First-principles data

Calculations on Mg3ZnHf4N8 [C2] with DFT-HSE06 yield a mean bond length at the Zn site for 4-fold coordination of 2.108 Å and a mean bond length at the Mg site for 4-fold coordination of 2.115 Å. With DFT-r2SCAN, we obtain for Li4ZnCdGe2S8 [Amm2] a mean bond length at the Zn site for 4-fold coordination of 2.386 Å. Calculations on CuZnGaS3 (copper zinc gallium sulfide) [Cm] with DFT-HSE06 yield a mean bond length at the Zn site for 4-fold coordination of 2.357 Å. With DFT-HSE06, we obtain for ordered CsMg0.5Zn0.5AgS2 [C222] a mean bond length at the Zn site for 4-fold coordination of 2.396 Å. With DFT-PBEsol, we obtain for MgZn2Al3Sb3Te3 [Cm] a mean bond length at the Zn site for 4-fold coordination of 2.645 Å and a mean bond length at the Mg site for 4-fold coordination of 2.782 Å. Calculations on BeZnMg6S8 (beryllium zinc magnesium sulfide) [Amm2] with DFT-HSE06 yield a mean bond length at the Zn site for 4-fold coordination of 2.343 Å. Calculations on ordered BeZn0.75Cd0.25S0.5Te1.5 [Fmm2] with DFT-HSE06 yield a mean bond length at the Zn site for 4-fold coordination of 2.548 Å. Calculations on ordered Hg0.2Zn0.3Cd0.5S0.4Se0.6 [Cm] with DFT-r2SCAN yield a mean bond length at the Zn site for 4-fold coordination of 2.439 Å and a mean bond length at the Cd site for 4-fold coordination of 2.617 Å. Calculations on Cd4ZnHgTe6 (cadmium zinc mercury telluride) [P1] with DFT-HSE06 yield a mean bond length at the Zn site for 4-fold coordination of 2.684 Å.